crystal, case, theory, remark, result
(101) face of alpha-cristobalite SiO2 carrying 4.9 hydroxyls per square nanometre as single silanols, "C atom (in a molecule with no bond to the surface; bonded to H and 2 C; one of 4 alike) of intact adsorbed benzotriazole, 0.61 nm⁻² coverage", HSE06 ΔSCF on r²SCAN+rVV10 geometries, not checked against measurements, "core-level C 1s binding-energy shift (relative to C bonded to H and 2 C in gaseous benzotriazole, a mean over 4 such atoms) -0.02 eV"
"bare, distorted (100) surface of cubic TaN", "C atom (bonded to 2 H and 2 C; 2.7 Å above the adsorbate-free surface's top heavy atom) of intact adsorbed Ru(EtCp)2, 0.65 nm⁻² coverage", r²SCAN ΔSCF on r²SCAN+rVV10 geometries, "not checked against measurements; the thin slab distorts; the surface is metastable, as it has a lower form; a lower magnetic state wasn't used; partly dissociated, with a bond stretched by over 18%; the slab is probably too thin, so it may be 0.4 eV off; a bond of the surface opens", "core-level C 1s binding-energy shift (relative to C bonded to 2 H and 2 C in gaseous Ru(EtCp)2, after adding the adsorbate-free surface's work function) -1.50 eV; initial-state part of the C 1s shift (relative to C bonded to 2 H and 2 C in gaseous Ru(EtCp)2, after adding the adsorbate-free surface's work function) 0.63 eV; final-state (screening) part of the C 1s shift (relative to C bonded to 2 H and 2 C in gaseous Ru(EtCp)2, after adding the adsorbate-free surface's work function) -2.13 eV"
bare Ge(100) p(2×2) surface with tilted dimers, "C atom (bonded to 3 H and C) of intact adsorbed EtCOOH, 0.78 nm⁻² coverage", HSE06 ΔSCF on r²SCAN+rVV10 geometries, not checked against measurements, core-level C 1s binding-energy shift (relative to C bonded to 3 H and C in gaseous EtCOOH) -0.75 eV
SiO2/4H-SiC (polar faces), C atom (bonded to 4 Si at 1.86 to 1.93 Å; 2.1 Å from the defect's centre; 6.3 Å into the 4H-SiC from the interface at the Si face (0001) of 4H-SiC) at a Si vacancy (charge -2; 5.8 Å into the 4H-SiC from the interface at the Si face (0001) of 4H-SiC) in a stack, HSE06 ΔSCF, atoms' shifts narrowly missed their lab check; one small model of the interface, core-level C 1s binding-energy shift (relative to the same atom without the defect) -1.30 eV